Calculations on the V$_{\mathrm{Nb}}^{×}$ defect in A15 niobium-germanium (32-atom cell) with SCAN yield a density of electronic states g(E) within roughly 0.4 eV on either side of the Fermi level of 0.895 states/eV per atom. Calculations on the Sc$_{\mathrm{Ga}}^{×}$ defect in cubic Sc$_{3}$GaC (space group Pm-3m) (35-atom cell) with DFT (LDA) yield a density of electronic states g(E) within roughly 0.4 eV on either side of the Fermi level of 0.605 states/eV per atom. Calculations on the V$_{\mathrm{Ge}}^{×}$ defect in MnP-type rhodium germanide (32-atom cell) with DFT (r2SCAN) yield a density of electronic states g(E) within roughly 0.4 eV on either side of the Fermi level of 0.474 states/eV per atom. Calculations on tetragonal Be$_{12}$Ti (space group I4/mmm) with DFT (PBE) yield a density of electronic states g(E) within roughly 0.4 eV on either side of the Fermi level of 0.219 states/eV per atom. With DFT (r2SCAN), we obtain for Pb substituting for Sb (4-fold site) in Ni2AuAlSb2 (space group R3m) (1 in 8) a density of electronic states g(E) within roughly 0.4 eV on either side of the Fermi level of 0.388 states/eV per atom. Calculations on the Ta$_{\mathrm{Nb}}$ defect in trigonal NbWSe$_{3}$Te (space group P3m1) (1 in 4) with r2SCAN+rVV10 (remark: doubtful: the average over energy may be far from the value at the Fermi level itself, and can even change the other way) yield a density of electronic states g(E) within roughly 0.4 eV on either side of the Fermi level of 0.424 states/eV per atom. With DFT (PBEsol), we obtain for a neutral Cu-on-Zr antisite in Zr3Cu2Zn (space group Fd-3m) (24-atom cell) a density of electronic states g(E) within roughly 0.4 eV on either side of the Fermi level of 0.970 states/eV per atom. Calculations on trigonal Ta$_{2}$Nb$_{2}$CN$_{3}$ (space group P3m1) with DFT (PBE) yield a density of electronic states g(E) within roughly 0.4 eV on either side of the Fermi level of 0.284 states/eV per atom. Calculations on tetragonal CuMnSb (space group I-4m2) with DFT (LDA) yield a density of electronic states g(E) within roughly 0.4 eV on either side of the Fermi level of 0.566 states/eV per atom and a maximum atom-resolved spin moment of 3.664 μB. In the lab, CuMnSb (cubic, F-43m) shows an ordered moment of 3.9 μB (for Mn, 4.2 K). Calculations on a neutral Te vacancy (4-fold site) in TiZnTe4 (space group P2/m) (24-atom cell) with DFT (PBEsol) yield a density of electronic states g(E) within roughly 0.4 eV on either side of the Fermi level of 0.491 states/eV per atom. With RPBE, we obtain for the V$_{\mathrm{Ge}}^{×}$ defect in cubic Si$_{4}$Ge$_{3}$C (space group P-43m) (32-atom cell) a density of electronic states g(E) within roughly 0.4 eV on either side of the Fermi level of 0.238 states/eV per atom. Calculations on the Mn$_{\mathrm{i}}^{×}$ defect in trigonal manganese telluride (space group P-3m1) (36-atom cell) with DFT (PBEsol) yield a density of electronic states g(E) within roughly 0.4 eV on either side of the Fermi level of 0.513 states/eV per atom, a spin polarization P close to the Fermi level of -3.30 %, a net spin magnetic moment per cell of 2.546 μB and a maximum atom-resolved spin moment of 3.775 μB. With DFT (LDA), we obtain for monoclinic ordered In$_{0.25}$Ga$_{0.25}$Al$_{0.5}$ (space group Pm) a density of electronic states g(E) within roughly 0.4 eV on either side of the Fermi level of 0.388 states/eV per atom. Calculations on the P$_{\mathrm{S}}$ defect (next to 3 Zr) in hexagonal ZrMoS$_{4}$ (space group P-6m2) (under -1.6% of biaxial strain in the (0001) plane, 1 in 16) with DFT (LDA) yield a density of electronic states g(E) within roughly 0.4 eV on either side of the Fermi level of 0.281 states/eV per atom. With optB88-vdW, we obtain for the As$_{\mathrm{S}}$ defect in O1-lithium titanium disulfide (12.5% As) a density of electronic states g(E) within roughly 0.4 eV on either side of the Fermi level of 0.426 states/eV per atom. With DFT (r2SCAN), we obtain for orthorhombic Zr$_{2}$TiN$_{3}$ (space group Immm) a density of electronic states g(E) within roughly 0.4 eV on either side of the Fermi level of 0.394 states/eV per atom.